Calculations on Na_Zn in wurtzite ZnO (charge -1, no free-carrier scattering, 1e20 defects/cm³) with PBEsol (partly with r2SCAN force constants) + T-matrix and Boltzmann transport (remark: the same calculation in r2SCAN missed its lab check on dopants that give free carriers; the defect's scattering is probably a little low; the longest shear waves are probably too slow) yield a mean phonon-defect scattering rate from the force-constant change alone (0.5 THz) of 0.032 ns⁻¹ and a mean phonon-defect scattering rate from the force-constant change alone (1 THz) of 0.41 ns⁻¹.

With HSE06 (partly with r2SCAN force constants) + T-matrix and Boltzmann transport, we obtain for In on Si's site in beta-Si3N4 (space group P63/m) (charge -3, In relaxed off the site, like an interstitial beside a vacancy, no free-carrier scattering, 1e20 defects/cm³) (remark: the same calculation in r2SCAN missed its lab check on dopants that give free carriers; the defect's scattering is probably a little low; this method makes the pure crystal's conductivity far too high) a mean phonon-defect scattering rate from the force-constant change alone (2 THz) of 0.90 ns⁻¹, a mean phonon-defect scattering rate from the force-constant change alone (3 THz) of 14 ns⁻¹, a mean phonon-defect scattering rate from the force-constant change alone (4 THz) of 24 ns⁻¹, a mean phonon-defect scattering rate from the force-constant change alone (6 THz) of 160 ns⁻¹, a mean phonon-defect scattering rate from the force-constant change alone (8 THz) of 200 ns⁻¹ and a mean phonon-defect scattering rate from the force-constant change alone (12 THz) of 210 ns⁻¹.

With PBEsol (partly with r2SCAN force constants) + T-matrix and Boltzmann transport, we obtain for Sb on Si's site in 4H-SiC (space group P63mc) (4H polytype, hexagonal (h) Si site, charge +1, no free-carrier scattering, 1e20 defects/cm³) (remark: the same calculation in r2SCAN missed its lab check on dopants that give free carriers; the defect's scattering is probably a little low; from a small supercell, whose images affect the defect strongly) a mean phonon-defect scattering rate from the force-constant change alone (2 THz) of 0.016 ns⁻¹, a mean phonon-defect scattering rate from the force-constant change alone (3 THz) of 0.11 ns⁻¹, a mean phonon-defect scattering rate from the force-constant change alone (4 THz) of 0.49 ns⁻¹, a mean phonon-defect scattering rate from the force-constant change alone (6 THz) of 5.0 ns⁻¹, a mean phonon-defect scattering rate from the force-constant change alone (8 THz) of 41 ns⁻¹ and a mean phonon-defect scattering rate from the force-constant change alone (12 THz) of 13 ns⁻¹.

Calculations on Fe_Al in w-AlN (charge +1, 4 unpaired electrons, no free-carrier scattering, 1e20 defects/cm³) with r2SCAN + T-matrix and Boltzmann transport (remark: this method missed its lab check on dopants that give free carriers; the defect's scattering is probably a little low; leaves out scattering by the defect's spin or reorientation; sensitive to a small gap between the defect's levels) yield a mean phonon-defect scattering rate from the force-constant change alone (2 THz) of 0.93 ns⁻¹, a mean phonon-defect scattering rate from the force-constant change alone (3 THz) of 4.8 ns⁻¹, a mean phonon-defect scattering rate from the force-constant change alone (4 THz) of 16 ns⁻¹, a mean phonon-defect scattering rate from the force-constant change alone (6 THz) of 74 ns⁻¹, a mean phonon-defect scattering rate from the force-constant change alone (8 THz) of 66 ns⁻¹ and a mean phonon-defect scattering rate from the force-constant change alone (12 THz) of 69 ns⁻¹.

Calculations on Naᵢ in diamond cubic Si (charge +1, no free-carrier scattering, 1e20 defects/cm³) with HSE06 (partly with r2SCAN force constants) + T-matrix and Boltzmann transport (remark: the same calculation in r2SCAN missed its lab check on dopants that give free carriers) yield a mean phonon-defect scattering rate from the force-constant change alone (1 THz) of 0.017 ns⁻¹, a mean phonon-defect scattering rate from the force-constant change alone (1.5 THz) of 0.095 ns⁻¹, a mean phonon-defect scattering rate from the force-constant change alone (2 THz) of 0.34 ns⁻¹, a mean phonon-defect scattering rate from the force-constant change alone (3 THz) of 3.0 ns⁻¹, a mean phonon-defect scattering rate from the force-constant change alone (4 THz) of 38 ns⁻¹ and a mean phonon-defect scattering rate from the force-constant change alone (6 THz) of 120 ns⁻¹.

With PBEsol (partly with r2SCAN force constants) + T-matrix and Boltzmann transport, we obtain for In_Be in wurtzite BeO (space group P6₃mc, #186) (charge -1, no free-carrier scattering, 1e20 defects/cm³) (remark: the same calculation in r2SCAN missed its lab check on dopants that give free carriers; the defect's scattering is probably a little low; from a small supercell, whose images affect the defect strongly) a mean phonon-defect scattering rate from the force-constant change alone (3 THz) of 4.0 ns⁻¹, a mean phonon-defect scattering rate from the force-constant change alone (4 THz) of 18 ns⁻¹, a mean phonon-defect scattering rate from the force-constant change alone (6 THz) of 260 ns⁻¹, a mean phonon-defect scattering rate from the force-constant change alone (8 THz) of 190 ns⁻¹, a mean phonon-defect scattering rate from the force-constant change alone (12 THz) of 180 ns⁻¹ and a mean phonon-defect scattering rate from the force-constant change alone (16 THz) of 210 ns⁻¹.

With HSE06 (partly with r2SCAN force constants) + T-matrix and Boltzmann transport, we obtain for Al_B in zincblende BAs (neutral, 1e20 defects/cm³) (remark: the same calculation in r2SCAN missed its lab check) a mean phonon-defect scattering rate from the force-constant change alone (1.5 THz) of 0.15 ns⁻¹, a mean phonon-defect scattering rate from the force-constant change alone (2 THz) of 0.53 ns⁻¹, a mean phonon-defect scattering rate from the force-constant change alone (3 THz) of 4.0 ns⁻¹, a mean phonon-defect scattering rate from the force-constant change alone (4 THz) of 47 ns⁻¹, a mean phonon-defect scattering rate from the force-constant change alone (6 THz) of 62 ns⁻¹ and a mean phonon-defect scattering rate from the force-constant change alone (8 THz) of 28 ns⁻¹.

With HSE06 (partly with r2SCAN force constants) + T-matrix and Boltzmann transport, we obtain for As_In in zincblende InP (space group F-43m, #216) (neutral, 1e20 defects/cm³) (remark: the same calculation in r2SCAN missed its lab check; from a small supercell, whose images affect the defect strongly) a mean phonon-defect scattering rate from the force-constant change alone (0.5 THz) of 0.80 ns⁻¹, a mean phonon-defect scattering rate from the force-constant change alone (1 THz) of 28 ns⁻¹, a mean phonon-defect scattering rate from the force-constant change alone (1.5 THz) of 170 ns⁻¹, a mean phonon-defect scattering rate from the force-constant change alone (2 THz) of 54 ns⁻¹ and a mean phonon-defect scattering rate from the force-constant change alone (3 THz) of 18 ns⁻¹.

With r2SCAN + T-matrix and Boltzmann transport, we obtain for Be_Al in corundum (Al₂O₃) (charge -1, Be relaxed off the site, no free-carrier scattering, 1e20 defects/cm³) (remark: this method missed its lab check on dopants that give free carriers; the defect's scattering is probably a little low) a mean phonon-defect scattering rate from the force-constant change alone (2 THz) of 0.23 ns⁻¹, a mean phonon-defect scattering rate from the force-constant change alone (3 THz) of 1.6 ns⁻¹, a mean phonon-defect scattering rate from the force-constant change alone (4 THz) of 44 ns⁻¹, a mean phonon-defect scattering rate from the force-constant change alone (6 THz) of 40 ns⁻¹, a mean phonon-defect scattering rate from the force-constant change alone (8 THz) of 65 ns⁻¹ and a mean phonon-defect scattering rate from the force-constant change alone (12 THz) of 92 ns⁻¹.

With PBEsol (partly with r2SCAN force constants) + T-matrix and Boltzmann transport, we obtain for interstitial Mg in zinc-blende BP (space group F-43m) (charge +2, no free-carrier scattering, 1e20 defects/cm³) (remark: the same calculation in r2SCAN missed its lab check on dopants that give free carriers; from a small supercell, whose images affect the defect strongly) a mean phonon-defect scattering rate from the force-constant change alone (1.5 THz) of 0.030 ns⁻¹, a mean phonon-defect scattering rate from the force-constant change alone (2 THz) of 0.096 ns⁻¹, a mean phonon-defect scattering rate from the force-constant change alone (3 THz) of 0.51 ns⁻¹, a mean phonon-defect scattering rate from the force-constant change alone (4 THz) of 1.8 ns⁻¹, a mean phonon-defect scattering rate from the force-constant change alone (6 THz) of 15 ns⁻¹ and a mean phonon-defect scattering rate from the force-constant change alone (8 THz) of 77 ns⁻¹.

With r2SCAN + T-matrix and Boltzmann transport, we obtain for P_Ga in monoclinic Ga₂O₃ (tetrahedral Ga site, charge +2, no free-carrier scattering, 1e20 defects/cm³) (remark: this method missed its lab check on dopants that give free carriers; the defect's scattering is probably a little low) a mean phonon-defect scattering rate from the force-constant change alone (1.5 THz) of 2.8 ns⁻¹, a mean phonon-defect scattering rate from the force-constant change alone (2 THz) of 14 ns⁻¹, a mean phonon-defect scattering rate from the force-constant change alone (3 THz) of 74 ns⁻¹, a mean phonon-defect scattering rate from the force-constant change alone (4 THz) of 95 ns⁻¹ and a mean phonon-defect scattering rate from the force-constant change alone (6 THz) of 98 ns⁻¹.

Calculations on interstitial F in C (space group Fd-3m) (neutral, 1 unpaired electron, 1e20 defects/cm³) with r2SCAN + T-matrix and Boltzmann transport (remark: this method missed its lab check; leaves out scattering by the defect's spin or reorientation; rough, as an atom is too loosely held to be harmonic) yield a mean phonon-defect scattering rate from the force-constant change alone (4 THz) of 1.0 ns⁻¹, a mean phonon-defect scattering rate from the force-constant change alone (6 THz) of 13 ns⁻¹, a mean phonon-defect scattering rate from the force-constant change alone (8 THz) of 250 ns⁻¹, a mean phonon-defect scattering rate from the force-constant change alone (12 THz) of 110 ns⁻¹, a mean phonon-defect scattering rate from the force-constant change alone (16 THz) of 100 ns⁻¹ and a mean phonon-defect scattering rate from the force-constant change alone (24 THz) of 99 ns⁻¹.

Calculations on Nb_Zn in ZnInGaO₄ (space group R3m, #160) (ordered model, charge +3, no free-carrier scattering, 1e20 defects/cm³) with PBEsol (partly with r2SCAN force constants) + T-matrix and Boltzmann transport (remark: the same calculation in r2SCAN missed its lab check on dopants that give free carriers; the defect's scattering is probably a little low; the real, disordered material conducts heat much less well) yield a mean phonon-defect scattering rate from the force-constant change alone (0.5 THz) of 0.092 ns⁻¹, a mean phonon-defect scattering rate from the force-constant change alone (1 THz) of 1.7 ns⁻¹, a mean phonon-defect scattering rate from the force-constant change alone (1.5 THz) of 14 ns⁻¹, a mean phonon-defect scattering rate from the force-constant change alone (2 THz) of 160 ns⁻¹, a mean phonon-defect scattering rate from the force-constant change alone (3 THz) of 53 ns⁻¹ and a mean phonon-defect scattering rate from the force-constant change alone (4 THz) of 92 ns⁻¹.

Calculations on W_Sn in tetragonal rutile SnO₂ (charge +2, no free-carrier scattering, 1e20 defects/cm³) with r2SCAN + T-matrix and Boltzmann transport (remark: this method missed its lab check on dopants that give free carriers; the defect's scattering is probably a little low; the change in the bonds probably reaches beyond the atoms calculated) yield a mean phonon-defect scattering rate from the force-constant change alone (1.5 THz) of 1.1 ns⁻¹, a mean phonon-defect scattering rate from the force-constant change alone (2 THz) of 7.3 ns⁻¹, a mean phonon-defect scattering rate from the force-constant change alone (3 THz) of 56 ns⁻¹, a mean phonon-defect scattering rate from the force-constant change alone (4 THz) of 64 ns⁻¹, a mean phonon-defect scattering rate from the force-constant change alone (6 THz) of 62 ns⁻¹ and a mean phonon-defect scattering rate from the force-constant change alone (8 THz) of 120 ns⁻¹.

With r2SCAN + T-matrix and Boltzmann transport, we obtain for As on B's site in BN (space group F-43m) (charge +2, no free-carrier scattering, 1e20 defects/cm³) (remark: this method missed its lab check on dopants that give free carriers; the defect's scattering is probably a little low) a mean phonon-defect scattering rate from the force-constant change alone (3 THz) of 0.030 ns⁻¹, a mean phonon-defect scattering rate from the force-constant change alone (4 THz) of 0.10 ns⁻¹, a mean phonon-defect scattering rate from the force-constant change alone (6 THz) of 0.59 ns⁻¹, a mean phonon-defect scattering rate from the force-constant change alone (8 THz) of 2.1 ns⁻¹, a mean phonon-defect scattering rate from the force-constant change alone (12 THz) of 14 ns⁻¹ and a mean phonon-defect scattering rate from the force-constant change alone (16 THz) of 58 ns⁻¹.

With HSE06 (partly with r2SCAN force constants) + T-matrix and Boltzmann transport, we obtain for C_O in rutile GeO₂ (space group P4₂/mnm, #136) (neutral, 1e20 defects/cm³) (remark: the same calculation in r2SCAN missed its lab check; the change in the bonds probably reaches beyond the atoms calculated) a mean phonon-defect scattering rate from the force-constant change alone (1.5 THz) of 0.27 ns⁻¹, a mean phonon-defect scattering rate from the force-constant change alone (2 THz) of 0.90 ns⁻¹, a mean phonon-defect scattering rate from the force-constant change alone (3 THz) of 6.6 ns⁻¹, a mean phonon-defect scattering rate from the force-constant change alone (4 THz) of 41 ns⁻¹, a mean phonon-defect scattering rate from the force-constant change alone (6 THz) of 48 ns⁻¹ and a mean phonon-defect scattering rate from the force-constant change alone (8 THz) of 28 ns⁻¹.

With r2SCAN + T-matrix and Boltzmann transport, we obtain for S_As in ZB GaAs (charge +1, no free-carrier scattering, 1e20 defects/cm³) (remark: this method missed its lab check on dopants that give free carriers; the defect's scattering is probably a little low) a mean phonon-defect scattering rate from the force-constant change alone (0.5 THz) of 0.0020 ns⁻¹, a mean phonon-defect scattering rate from the force-constant change alone (1 THz) of 0.042 ns⁻¹, a mean phonon-defect scattering rate from the force-constant change alone (1.5 THz) of 0.48 ns⁻¹, a mean phonon-defect scattering rate from the force-constant change alone (2 THz) of 3.7 ns⁻¹, a mean phonon-defect scattering rate from the force-constant change alone (3 THz) of 6.6 ns⁻¹ and a mean phonon-defect scattering rate from the force-constant change alone (4 THz) of 8.3 ns⁻¹.

With PBEsol (partly with r2SCAN force constants) + T-matrix and Boltzmann transport, we obtain for F on P's site in zinc-blende AlP (space group F-43m) (charge +2, F relaxed off the site, no free-carrier scattering, 1e20 defects/cm³) (remark: the same calculation in r2SCAN missed its lab check on dopants that give free carriers; the defect's scattering is probably a little low) a mean phonon-defect scattering rate from the force-constant change alone (1 THz) of 0.57 ns⁻¹, a mean phonon-defect scattering rate from the force-constant change alone (1.5 THz) of 3.8 ns⁻¹, a mean phonon-defect scattering rate from the force-constant change alone (2 THz) of 18 ns⁻¹, a mean phonon-defect scattering rate from the force-constant change alone (3 THz) of 170 ns⁻¹, a mean phonon-defect scattering rate from the force-constant change alone (4 THz) of 120 ns⁻¹ and a mean phonon-defect scattering rate from the force-constant change alone (6 THz) of 130 ns⁻¹.